crystal  space group  method  result
CaAg₂Ga₅  Immm, no. 71  DFT-r2SCAN  3d-projected local density of states at the Fermi level per eV per calcium atom 0.18; 4d-projected local density of states at the Fermi level per eV per silver atom 0.053; 4s-projected local density of states at the Fermi level per eV per gallium atom 0.056; 4p-projected local density of states at the Fermi level per eV per gallium atom 0.25
V₄MoMn₅  P4/mmm, no. 123  DFT-r2SCAN  3d-projected local density of states at the Fermi level per eV per vanadium atom 0.61; 4d-projected local density of states at the Fermi level per eV per molybdenum atom 1.20; 3d-projected local density of states at the Fermi level per eV per manganese atom 0.43
Mg4TaPt5  P4/mmm  DFT-r2SCAN  5d-projected local density of states at the Fermi level per eV per tantalum atom 0.95; 5d-projected local density of states at the Fermi level per eV per platinum atom 0.22
Cu₃Te₂Se  Imm2, no. 44  DFT-r2SCAN  3d-projected local density of states at the Fermi level per eV per copper atom 0.41; 5s-projected local density of states at the Fermi level per eV per tellurium atom 0.014; 5p-projected local density of states at the Fermi level per eV per tellurium atom 1.07; 4p-projected local density of states at the Fermi level per eV per selenium atom 0.67
Ca3Cd2Tl  Cmmm  DFT-r2SCAN  3d-projected local density of states at the Fermi level per eV per calcium atom 0.51; 4d-projected local density of states at the Fermi level per eV per cadmium atom 0.006; 6s-projected local density of states at the Fermi level per eV per thallium atom 0.033; 6p-projected local density of states at the Fermi level per eV per thallium atom 0.48
Sc₃Zr₃PdTe₂  P6̄2m, no. 189  DFT-r2SCAN  3d-projected local density of states at the Fermi level per eV per scandium atom 1.25; 4d-projected local density of states at the Fermi level per eV per zirconium atom 1.09; 4d-projected local density of states at the Fermi level per eV per palladium atom 0.20; 5s-projected local density of states at the Fermi level per eV per tellurium atom 0.010; 5p-projected local density of states at the Fermi level per eV per tellurium atom 0.054
Mg₅IrAg  P4/mmm, no. 123  DFT-r2SCAN  5d-projected local density of states at the Fermi level per eV per iridium atom 0.36; 4d-projected local density of states at the Fermi level per eV per silver atom 0.022
Ti3Se2  I4/mmm  r2SCAN+rVV10  3d-projected local density of states at the Fermi level per eV per titanium atom 0.59; 4p-projected local density of states at the Fermi level per eV per selenium atom 0.043
Ba₂Ag₄AuZn₃  P4̄m2, no. 115  DFT-r2SCAN  5d-projected local density of states at the Fermi level per eV per barium atom 0.72; 4d-projected local density of states at the Fermi level per eV per silver atom 0.034; 5d-projected local density of states at the Fermi level per eV per gold atom 0.055; 3d-projected local density of states at the Fermi level per eV per zinc atom 0.004
Ca₅Au  Pnma, no. 62  DFT-r2SCAN  3d-projected local density of states at the Fermi level per eV per calcium atom 0.73; 5d-projected local density of states at the Fermi level per eV per gold atom 0.031
Mn₂TiSe₆  C2/m, no. 12  r2SCAN+rVV10  3d-projected local density of states at the Fermi level per eV per manganese atom 0.11; 3d-projected local density of states at the Fermi level per eV per titanium atom 0.22; 4p-projected local density of states at the Fermi level per eV per selenium atom 0.064
HfTiN2  I41/amd  DFT-r2SCAN  5d-projected local density of states at the Fermi level per eV per hafnium atom 0.34; 3d-projected local density of states at the Fermi level per eV per titanium atom 0.94; 2p-projected local density of states at the Fermi level per eV per nitrogen atom 0.10
Ba₂Sr₅Zn  Pbam, no. 55  DFT-r2SCAN  5d-projected local density of states at the Fermi level per eV per barium atom 0.86; 4d-projected local density of states at the Fermi level per eV per strontium atom 0.62; 3d-projected local density of states at the Fermi level per eV per zinc atom 0.006
ZrAl₈C₇  R3̄m, no. 166  DFT-r2SCAN  4d-projected local density of states at the Fermi level per eV per zirconium atom 0.098; 3p-projected local density of states at the Fermi level per eV per aluminum atom 0.005; 2p-projected local density of states at the Fermi level per eV per carbon atom 0.11
Y₃ScRu₈  R3m, no. 160  DFT-r2SCAN  4d-projected local density of states at the Fermi level per eV per yttrium atom 0.23; 3d-projected local density of states at the Fermi level per eV per scandium atom 0.26; 4d-projected local density of states at the Fermi level per eV per ruthenium atom 1.10
Pd₂CuBi  P4/mmm, no. 123  DFT-r2SCAN  4d-projected local density of states at the Fermi level per eV per palladium atom 0.23; 3d-projected local density of states at the Fermi level per eV per copper atom 0.13; 6s-projected local density of states at the Fermi level per eV per bismuth atom 0.068; 6p-projected local density of states at the Fermi level per eV per bismuth atom 0.34
Ni₂Pt₂Cu  Immm, no. 71  DFT-r2SCAN  3d-projected local density of states at the Fermi level per eV per nickel atom 1.01; 5d-projected local density of states at the Fermi level per eV per platinum atom 0.67; 3d-projected local density of states at the Fermi level per eV per copper atom 0.31
LaAuSi  P6₃/mmc, no. 194  DFT-r2SCAN  5d-projected local density of states at the Fermi level per eV per lanthanum atom 0.65; 4f-projected local density of states at the Fermi level per eV per lanthanum atom 0.045; 5d-projected local density of states at the Fermi level per eV per gold atom 0.046; 3p-projected local density of states at the Fermi level per eV per silicon atom 0.18
LiLa₂Rh₄P₃  P4̄m2, no. 115  DFT-r2SCAN  5d-projected local density of states at the Fermi level per eV per lanthanum atom 0.33; 4f-projected local density of states at the Fermi level per eV per lanthanum atom 0.059; 4d-projected local density of states at the Fermi level per eV per rhodium atom 0.42; 3p-projected local density of states at the Fermi level per eV per phosphorus atom 0.22
PtIn₃  Pnma, no. 62  DFT-r2SCAN  5d-projected local density of states at the Fermi level per eV per platinum atom 0.19; 5s-projected local density of states at the Fermi level per eV per indium atom 0.085; 5p-projected local density of states at the Fermi level per eV per indium atom 0.20
MnCo4Zn2  Cmmm  DFT-r2SCAN  3d-projected local density of states at the Fermi level per eV per manganese atom 0.37; 3d-projected local density of states at the Fermi level per eV per cobalt atom 0.86; 3d-projected local density of states at the Fermi level per eV per zinc atom 0.012
Pd3Ga2  R-3m  DFT-r2SCAN  4d-projected local density of states at the Fermi level per eV per palladium atom 0.13; 4s-projected local density of states at the Fermi level per eV per gallium atom 0.030; 4p-projected local density of states at the Fermi level per eV per gallium atom 0.19
Ti₅As₃  Pnma, no. 62  DFT-r2SCAN  3d-projected local density of states at the Fermi level per eV per titanium atom 1.03; 4s-projected local density of states at the Fermi level per eV per arsenic atom 0.006; 4p-projected local density of states at the Fermi level per eV per arsenic atom 0.088
Eu₅Rh₂  C2/c, no. 15  DFT-r2SCAN  5d-projected local density of states at the Fermi level per eV per europium atom 0.43; 4f-projected local density of states at the Fermi level per eV per europium atom 0.51; 4d-projected local density of states at the Fermi level per eV per rhodium atom 0.30